Relaxed structures from a DFT study of Zr substituting for Hf at the (011) twin boundary in monoclinic HfO2

They can include metastable forms and reference structures, such as a clean host or a free molecule. Learned potentials proposed many of the starting structures, and made any amorphous part.

A periodic cell (Hf107O216Zr), relaxed in r2SCAN:
324
Lattice="9.3556 -7.3571 0 5.9847 7.3571 0 -0.0218 0.1695 32.8333" pbc="T T T"
O 9.64 -6.739 0.23
O 5.397 0.618 0.23
O 10.511 0.618 0.23
O 5.944 -1.963 1.116
O 11.058 -1.963 1.116
O 6.815 5.394 1.116
O 3.025 0.942 1.433
O 8.139 0.942 1.433
O 13.252 0.942 1.433
Hf 9.012 -5.008 1.477
O 8.322 -2.9 1.456
Hf 4.77 2.349 1.477
Hf 9.883 2.349 1.477
O 4.08 4.457 1.456
O 9.193 4.457 1.456
Hf 4.321 -0.873 1.66
Hf 9.434 -0.873 1.66
Hf 14.548 -0.873 1.66
O 10.744 -4.429 2.319
O 6.501 2.928 2.319
O 11.615 2.928 2.319
O 9.548 -6.736 2.696
O 5.306 0.621 2.696
O 10.419 0.621 2.696
Hf 6.777 -2.791 2.969
Hf 11.89 -2.791 2.969
Hf 7.648 4.566 2.969
O 2.702 -0.866 3.206
O 7.815 -0.866 3.206
O 12.929 -0.866 3.206
O 7.913 -4.649 3.37
Hf 2.059 1.167 3.357
Hf 7.172 1.167 3.357
Hf 12.286 1.167 3.357
O 3.671 2.708 3.371
O 8.784 2.708 3.37
O 5.001 -1.906 3.476
O 10.114 -1.906 3.476
O 5.872 5.451 3.476
O 10.341 -5.426 4.92
O 6.099 1.931 4.92
O 11.213 1.931 4.92
O 7.41 -2.732 4.999
O 12.524 -2.732 4.999
O 8.281 4.625 4.999
Hf 3.899 -1.238 5.065
Hf 9.012 -1.238 5.065
Hf 14.125 -1.239 5.065
O 3.232 0.798 5.157
O 8.346 0.798 5.157
O 13.459 0.798 5.157
Hf 8.552 -4.6 5.426
Hf 4.31 2.757 5.426
Hf 9.423 2.757 5.426
O 4.583 -3.005 6.04
O 9.696 -3.005 6.04
O 5.64 -0.649 5.973
O 10.753 -0.649 5.974
O 5.454 4.352 6.04
O 6.511 6.708 5.974
Hf 1.663 0.923 6.669
Hf 6.777 0.923 6.669
Hf 11.89 0.923 6.669
O 6.986 -4.493 6.919
Hf 6.349 -2.448 6.933
Hf 11.462 -2.448 6.933
O 2.744 2.864 6.919
O 7.858 2.864 6.919
Hf 7.22 4.909 6.933
O 2.803 -0.963 7.043
O 7.916 -0.963 7.043
O 13.03 -0.963 7.043
O 9.257 -5.548 7.228
O 5.015 1.809 7.228
O 10.129 1.809 7.228
O 5.211 -1.806 8.509
O 10.324 -1.807 8.509
O 6.082 5.55 8.509
O 2.31 0.966 8.694
O 7.423 0.966 8.694
O 12.537 0.965 8.694
Hf 8.119 -4.906 8.804
O 7.482 -2.862 8.818
O 12.595 -2.862 8.818
Hf 3.876 2.451 8.804
Hf 8.99 2.45 8.804
O 8.353 4.495 8.817
Hf 3.449 -0.921 9.068
Hf 8.562 -0.921 9.068
Hf 13.676 -0.921 9.068
O 9.886 -4.35 9.697
O 5.643 3.007 9.697
O 10.757 3.007 9.697
O 8.828 -6.706 9.764
O 4.585 0.651 9.765
O 9.699 0.651 9.764
Hf 5.916 -2.755 10.31
Hf 11.029 -2.755 10.311
Hf 6.787 4.602 10.309
O 1.88 -0.796 10.58
O 6.993 -0.796 10.58
O 12.107 -0.796 10.58
O 7.058 -4.622 10.738
Hf 1.214 1.241 10.671
Hf 6.327 1.241 10.672
Hf 11.441 1.241 10.672
O 2.816 2.735 10.738
O 7.929 2.735 10.738
O 4.126 -1.93 10.816
O 9.239 -1.93 10.817
O 4.998 5.428 10.818
O 9.469 -5.447 12.262
O 5.226 1.912 12.262
O 10.339 1.91 12.261
O 6.555 -2.705 12.365
O 11.669 -2.705 12.367
Hf 3.055 -1.164 12.379
Hf 8.166 -1.165 12.381
Hf 13.281 -1.163 12.381
O 7.426 4.651 12.366
O 2.411 0.869 12.53
O 7.523 0.868 12.531
O 12.637 0.869 12.53
Hf 7.691 -4.565 12.768
Hf 3.45 2.795 12.769
Hf 8.564 2.792 12.767
O 4.921 -0.617 13.039
O 10.03 -0.617 13.041
O 5.792 6.741 13.042
O 8.836 -2.926 13.421
O 4.593 4.436 13.426
O 9.708 4.432 13.419
Hf 0.796 0.879 14.075
Hf 5.904 0.875 14.079
Hf 11.017 0.877 14.08
O 6.147 -4.453 14.278
O 11.259 -4.457 14.28
Hf 5.456 -2.347 14.258
Hf 10.569 -2.346 14.259
O 2.088 -0.94 14.302
O 7.198 -0.941 14.305
O 12.306 -0.934 14.299
O 7.017 2.901 14.279
Hf 6.336 5.005 14.252
O 8.52 -5.4 14.624
O 4.28 1.964 14.622
O 9.392 1.964 14.622
O 4.823 -0.62 15.505
O 9.936 -0.624 15.506
O 5.708 6.727 15.508
Hf 7.391 -4.611 16.06
O 6.583 -2.692 16.065
O 11.695 -2.699 16.065
Hf 2.95 -1.054 16.129
Hf 8.063 -1.055 16.131
Zr 13.189 -1.052 16.131
Hf 3.155 2.745 16.062
Hf 8.265 2.744 16.061
O 7.457 4.663 16.064
O 1.94 0.947 16.155
O 7.053 0.948 16.156
O 12.143 0.965 16.153
O 3.964 -2.92 16.296
O 9.075 -2.922 16.298
O 4.84 4.422 16.305
O 8.529 -5.435 17.533
O 4.288 1.927 17.539
O 9.402 1.932 17.537
Hf 5.36 -2.55 17.814
Hf 10.473 -2.55 17.813
Hf 6.236 4.804 17.819
O 11.252 -4.516 17.95
O 1.788 -1.039 17.894
O 6.898 -1.04 17.894
O 12.006 -1.037 17.901
O 6.141 -4.512 17.952
O 7.011 2.84 17.951
Hf 0.809 0.863 18.053
Hf 5.921 0.862 18.054
Hf 11.033 0.865 18.051
O 4.409 -0.72 18.269
O 9.516 -0.72 18.263
O 14.638 -0.724 18.27
O 8.905 -3.105 19.049
O 9.776 4.254 19.05
O 4.663 4.253 19.053
Hf 7.687 -4.671 19.404
Hf 3.444 2.687 19.405
Hf 8.558 2.686 19.405
O 2.333 0.793 19.612
O 7.446 0.793 19.612
O 12.56 0.794 19.612
Hf 2.961 -1.259 19.716
Hf 8.073 -1.259 19.716
Hf 13.187 -1.259 19.717
O 6.518 -2.701 19.822
O 11.631 -2.705 19.822
O 7.388 4.655 19.821
O 9.318 -5.837 19.915
O 5.074 1.519 19.917
O 10.187 1.519 19.916
O 4.26 -1.6 21.242
O 9.374 -1.6 21.241
O 5.131 5.758 21.243
O 7.014 -4.669 21.417
O 2.771 2.687 21.418
O 7.884 2.688 21.417
Hf 1.199 1.232 21.504
Hf 6.312 1.232 21.504
Hf 11.426 1.233 21.503
O 1.875 -0.783 21.609
O 6.989 -0.783 21.61
O 12.102 -0.783 21.609
Hf 5.874 -2.74 21.827
Hf 10.987 -2.741 21.826
Hf 6.745 4.617 21.827
O 9.746 -4.29 22.226
O 5.504 3.067 22.227
O 10.617 3.068 22.226
O 8.915 -6.663 22.629
O 4.673 0.694 22.63
O 9.787 0.694 22.629
Hf 3.443 -0.853 23.067
Hf 8.556 -0.853 23.067
Hf 13.669 -0.853 23.067
O 7.448 -2.812 23.286
O 12.561 -2.812 23.286
O 8.319 4.545 23.286
Hf 8.114 -4.839 23.372
Hf 3.872 2.518 23.372
Hf 8.986 2.518 23.372
O 2.31 1.06 23.481
O 7.424 1.061 23.481
O 12.537 1.061 23.48
O 5.08 -1.957 23.65
O 10.194 -1.957 23.649
O 5.952 5.4 23.65
O 9.361 -5.231 24.924
O 5.119 2.126 24.924
O 10.233 2.126 24.924
O 2.776 -0.892 25.094
O 7.889 -0.892 25.093
O 13.003 -0.892 25.093
Hf 6.328 -2.349 25.202
Hf 11.441 -2.349 25.201
Hf 7.199 5.008 25.202
O 6.994 -4.376 25.288
O 2.752 2.981 25.288
O 7.866 2.981 25.288
Hf 1.644 1.022 25.507
Hf 6.757 1.022 25.507
Hf 11.871 1.022 25.507
O 5.527 -0.525 25.945
O 10.64 -0.525 25.945
O 6.398 6.832 25.945
O 4.696 -2.898 26.347
O 9.809 -2.898 26.347
O 5.567 4.459 26.347
Hf 8.568 -4.447 26.747
Hf 4.326 2.91 26.747
Hf 9.44 2.91 26.747
O 3.211 0.952 26.965
O 8.325 0.952 26.965
O 13.438 0.952 26.965
Hf 3.887 -1.064 27.07
Hf 9.001 -1.064 27.07
Hf 14.114 -1.064 27.07
O 7.428 -2.519 27.157
O 12.542 -2.519 27.157
O 8.3 4.838 27.157
O 10.182 -5.587 27.332
O 5.94 1.77 27.332
O 11.053 1.77 27.332
O 5.125 -1.351 28.658
O 10.239 -1.351 28.657
O 5.997 6.006 28.658
O 7.925 -4.486 28.752
O 3.683 2.871 28.753
O 8.796 2.871 28.752
Hf 2.126 1.428 28.857
Hf 7.24 1.428 28.857
Hf 12.353 1.428 28.857
O 2.754 -0.624 28.962
O 7.867 -0.624 28.962
O 12.98 -0.624 28.962
Hf 6.756 -2.518 29.17
Hf 11.869 -2.518 29.17
Hf 7.627 4.839 29.17
O 5.539 -4.085 29.526
O 10.652 -4.085 29.527
O 6.41 3.272 29.527
O 0.677 0.889 30.305
O 5.791 0.889 30.305
O 10.904 0.889 30.305
Hf 4.279 -0.694 30.52
Hf 9.393 -0.694 30.52
Hf 14.506 -0.694 30.52
O 8.303 -2.673 30.624
O 4.061 4.684 30.624
O 9.175 4.684 30.624
O 3.3 1.208 30.679
O 8.413 1.209 30.679
O 13.527 1.209 30.679
Hf 9.081 -4.639 30.759
Hf 4.838 2.718 30.759
Hf 9.952 2.718 30.759
O 5.909 -1.762 31.037
O 11.023 -1.762 31.037
O 6.78 5.595 31.037
O 10.473 -4.269 32.282
O 6.231 3.088 32.282
O 11.344 3.088 32.281
O 3.146 -0.777 32.416
O 8.26 -0.777 32.416
O 13.373 -0.777 32.416
Hf 2.137 1.223 32.443
Hf 7.251 1.223 32.443
Hf 12.364 1.223 32.443
O 7.854 -4.494 32.506
Hf 7.049 -2.574 32.512
Hf 12.163 -2.574 32.512
O 3.612 2.863 32.506
O 8.725 2.863 32.506
Hf 7.92 4.783 32.512

A periodic cell (Hf107O216Zr), relaxed in r2SCAN:
324
Lattice="9.3556 -7.3571 0 5.9847 7.3571 0 -0.0218 0.1695 32.8333" pbc="T T T"
O 9.673 -6.728 0.269
O 5.431 0.63 0.269
O 10.545 0.63 0.269
O 5.979 -1.95 1.157
O 11.092 -1.95 1.157
O 6.85 5.408 1.157
Hf 9.047 -4.995 1.517
O 8.357 -2.887 1.497
O 3.06 0.955 1.474
O 8.174 0.955 1.474
O 13.287 0.955 1.474
Hf 4.805 2.362 1.517
Hf 9.918 2.362 1.517
O 4.115 4.471 1.497
O 9.228 4.471 1.497
Hf 4.356 -0.86 1.701
Hf 9.469 -0.86 1.701
Hf 14.583 -0.86 1.701
O 5.665 -4.416 2.36
O 10.778 -4.416 2.36
O 6.536 2.941 2.36
O 9.583 -6.723 2.735
O 5.341 0.634 2.735
O 10.455 0.634 2.735
Hf 6.811 -2.778 3.011
Hf 11.925 -2.778 3.011
Hf 7.683 4.579 3.011
O 2.737 -0.852 3.247
O 7.851 -0.852 3.247
O 12.964 -0.852 3.247
O 7.948 -4.636 3.411
Hf 2.094 1.181 3.398
Hf 7.208 1.18 3.398
Hf 12.321 1.18 3.398
O 3.705 2.721 3.411
O 8.819 2.721 3.411
O 5.036 -1.892 3.517
O 10.149 -1.892 3.517
O 5.907 5.465 3.517
O 10.376 -5.414 4.961
O 7.445 -2.719 5.04
O 12.559 -2.719 5.04
O 6.134 1.943 4.961
O 11.247 1.943 4.961
O 8.316 4.638 5.04
Hf 3.933 -1.226 5.107
Hf 9.047 -1.226 5.107
Hf 14.16 -1.226 5.107
O 3.267 0.811 5.198
O 8.381 0.811 5.198
O 13.494 0.811 5.198
Hf 8.587 -4.587 5.468
Hf 4.345 2.77 5.468
Hf 9.458 2.77 5.468
O 5.675 -0.636 6.016
O 10.788 -0.636 6.016
O 6.546 6.721 6.016
O 4.618 -2.992 6.081
O 9.731 -2.992 6.081
O 5.489 4.365 6.081
Hf 1.698 0.936 6.711
Hf 6.812 0.936 6.711
Hf 11.925 0.936 6.711
O 7.021 -4.481 6.96
Hf 6.384 -2.436 6.975
Hf 11.497 -2.436 6.975
O 2.779 2.877 6.961
O 7.893 2.877 6.96
Hf 7.255 4.921 6.975
O 2.838 -0.951 7.085
O 7.951 -0.951 7.085
O 13.065 -0.951 7.085
O 9.293 -5.535 7.27
O 5.05 1.822 7.269
O 10.164 1.822 7.27
O 5.245 -1.795 8.551
O 10.359 -1.795 8.551
O 6.117 5.562 8.551
O 2.345 0.978 8.736
O 7.458 0.978 8.736
O 12.572 0.978 8.736
Hf 8.154 -4.894 8.845
Hf 3.912 2.463 8.845
Hf 9.025 2.463 8.845
O 7.517 -2.85 8.86
O 12.63 -2.849 8.86
O 8.388 4.508 8.86
Hf 3.484 -0.909 9.11
Hf 8.598 -0.909 9.11
Hf 13.711 -0.909 9.11
O 9.92 -4.338 9.74
O 5.678 3.019 9.74
O 10.792 3.019 9.74
O 8.864 -6.693 9.805
O 4.621 0.663 9.804
O 9.735 0.663 9.805
Hf 5.951 -2.743 10.352
Hf 11.065 -2.743 10.353
Hf 6.822 4.614 10.352
O 1.915 -0.783 10.623
O 7.029 -0.784 10.622
O 12.142 -0.783 10.622
Hf 1.249 1.253 10.714
Hf 6.363 1.253 10.713
Hf 11.476 1.253 10.714
O 7.093 -4.611 10.78
O 2.851 2.746 10.78
O 7.964 2.746 10.78
O 4.161 -1.917 10.859
O 9.275 -1.916 10.859
O 5.034 5.443 10.861
O 9.503 -5.438 12.304
O 5.261 1.92 12.302
O 10.373 1.92 12.304
O 6.59 -2.694 12.409
O 11.704 -2.693 12.409
Hf 3.088 -1.153 12.421
Hf 8.202 -1.153 12.422
Hf 13.314 -1.152 12.423
O 7.46 4.663 12.409
O 2.445 0.879 12.575
O 7.559 0.879 12.573
O 12.672 0.88 12.574
Hf 7.727 -4.553 12.81
Hf 3.485 2.805 12.81
Hf 8.597 2.805 12.809
O 4.955 -0.607 13.083
O 10.069 -0.607 13.084
O 5.824 6.751 13.09
O 8.873 -2.914 13.461
O 4.63 4.444 13.461
O 9.744 4.443 13.46
Hf 0.829 0.888 14.12
Hf 5.94 0.887 14.118
Hf 11.052 0.886 14.119
O 6.181 -4.444 14.323
O 11.297 -4.441 14.323
Hf 5.491 -2.334 14.3
Hf 10.605 -2.335 14.301
O 2.12 -0.932 14.345
O 7.235 -0.929 14.346
O 12.35 -0.926 14.348
O 7.052 2.913 14.322
Hf 6.363 5.021 14.302
O 8.56 -5.379 14.667
O 4.321 1.979 14.662
O 9.43 1.976 14.664
O 4.861 -0.607 15.549
O 9.973 -0.606 15.55
O 5.737 6.756 15.561
Hf 7.424 -4.598 16.098
O 6.621 -2.68 16.106
O 11.736 -2.676 16.105
Hf 3.197 2.764 16.1
Hf 8.301 2.756 16.101
O 7.492 4.673 16.106
Hf 2.987 -1.042 16.169
Hf 8.099 -1.04 16.171
Hf 13.214 -1.039 16.175
O 1.995 0.959 16.186
O 7.09 0.959 16.198
O 12.203 0.961 16.2
O 4.002 -2.908 16.335
O 9.115 -2.908 16.335
O 4.873 4.449 16.333
O 8.559 -5.41 17.581
O 4.33 1.944 17.577
O 9.438 1.944 17.578
Hf 5.394 -2.537 17.854
Hf 10.509 -2.535 17.852
O 1.823 -1.037 17.934
O 6.934 -1.028 17.936
O 12.044 -1.026 17.936
Hf 6.266 4.816 17.855
O 6.17 -4.501 17.991
O 11.299 -4.492 17.984
O 7.045 2.853 17.991
Zr 0.836 0.873 18.08
Hf 5.957 0.875 18.094
Hf 11.068 0.877 18.095
O 4.441 -0.707 18.308
O 9.554 -0.706 18.309
O 14.656 -0.72 18.304
O 8.939 -3.091 19.088
O 4.697 4.263 19.094
O 9.81 4.266 19.091
Hf 7.717 -4.654 19.448
Hf 3.478 2.698 19.445
Hf 8.592 2.7 19.446
O 2.369 0.805 19.656
O 7.481 0.806 19.653
O 12.594 0.806 19.653
Hf 2.994 -1.246 19.758
Hf 8.108 -1.246 19.757
Hf 13.217 -1.25 19.759
O 6.552 -2.69 19.863
O 11.663 -2.689 19.864
O 7.422 4.667 19.863
O 9.345 -5.822 19.963
O 5.109 1.529 19.957
O 10.222 1.532 19.958
O 4.293 -1.587 21.284
O 9.406 -1.588 21.284
O 5.164 5.77 21.283
O 7.046 -4.656 21.46
Hf 1.232 1.246 21.544
Hf 6.346 1.245 21.545
Hf 11.459 1.245 21.546
O 2.804 2.701 21.459
O 7.918 2.7 21.459
O 1.908 -0.771 21.651
O 7.022 -0.77 21.651
O 12.134 -0.77 21.652
Hf 5.907 -2.727 21.869
Hf 11.02 -2.728 21.869
Hf 6.778 4.629 21.868
O 9.779 -4.277 22.27
O 5.537 3.08 22.267
O 10.65 3.08 22.268
O 8.949 -6.65 22.672
O 4.707 0.707 22.671
O 9.82 0.707 22.671
Hf 3.475 -0.84 23.108
Hf 8.589 -0.84 23.108
Hf 13.703 -0.84 23.108
O 7.481 -2.799 23.328
O 12.594 -2.799 23.328
O 8.352 4.558 23.327
Hf 8.148 -4.826 23.414
Hf 3.905 2.531 23.413
Hf 9.018 2.531 23.413
O 2.344 1.073 23.522
O 7.457 1.073 23.522
O 12.571 1.074 23.522
O 5.113 -1.944 23.691
O 10.227 -1.944 23.692
O 5.984 5.412 23.691
O 9.395 -5.218 24.966
O 5.153 2.139 24.965
O 10.266 2.139 24.966
O 2.809 -0.879 25.135
O 7.923 -0.879 25.135
O 13.036 -0.879 25.135
Hf 6.361 -2.336 25.244
Hf 11.475 -2.337 25.243
Hf 7.232 5.021 25.243
O 7.028 -4.363 25.329
O 2.786 2.994 25.329
O 7.899 2.994 25.329
Hf 1.677 1.034 25.548
Hf 6.79 1.035 25.548
Hf 11.904 1.035 25.549
O 5.56 -0.512 25.986
O 10.674 -0.512 25.987
O 6.431 6.845 25.986
O 4.729 -2.886 26.388
O 9.843 -2.886 26.389
O 5.601 4.472 26.388
Hf 8.602 -4.435 26.789
Hf 4.359 2.923 26.788
Hf 9.473 2.923 26.788
O 3.245 0.964 27.006
O 8.358 0.964 27.006
O 13.472 0.964 27.006
Hf 3.921 -1.051 27.111
Hf 9.034 -1.051 27.111
Hf 14.148 -1.051 27.111
O 7.462 -2.506 27.198
O 12.575 -2.506 27.198
O 8.333 4.851 27.198
O 10.216 -5.574 27.373
O 5.974 1.783 27.373
O 11.087 1.783 27.373
O 5.159 -1.339 28.699
O 10.273 -1.339 28.699
O 6.03 6.019 28.699
O 7.958 -4.473 28.794
O 3.716 2.884 28.794
O 8.83 2.884 28.794
Hf 2.16 1.44 28.898
Hf 7.273 1.441 28.898
Hf 12.387 1.44 28.898
O 2.787 -0.612 29.004
O 7.901 -0.611 29.004
O 13.014 -0.612 29.004
Hf 6.789 -2.505 29.211
Hf 11.903 -2.505 29.211
Hf 7.661 4.852 29.211
O 5.572 -4.073 29.569
O 10.686 -4.073 29.569
O 6.444 3.284 29.569
O 0.71 0.902 30.344
O 5.824 0.902 30.344
O 10.937 0.902 30.344
Hf 4.313 -0.681 30.562
Hf 9.427 -0.681 30.562
Hf 14.54 -0.681 30.562
O 8.338 -2.66 30.664
O 3.333 1.221 30.72
O 8.447 1.221 30.72
O 13.56 1.221 30.72
O 4.096 4.697 30.664
O 9.209 4.697 30.664
Hf 9.114 -4.626 30.801
Hf 4.872 2.731 30.801
Hf 9.985 2.731 30.801
O 5.943 -1.749 31.078
O 11.057 -1.749 31.078
O 6.814 5.608 31.078
O 10.505 -4.257 32.324
O 6.263 3.1 32.324
O 11.376 3.1 32.324
O 7.887 -4.48 32.547
O 3.18 -0.764 32.456
O 8.294 -0.764 32.456
O 13.407 -0.765 32.456
Hf 2.171 1.236 32.484
Hf 7.285 1.236 32.484
Hf 12.398 1.236 32.485
O 3.645 2.877 32.547
O 8.758 2.877 32.547
Hf 7.084 -2.56 32.554
Hf 12.198 -2.56 32.554
Hf 7.955 4.797 32.554
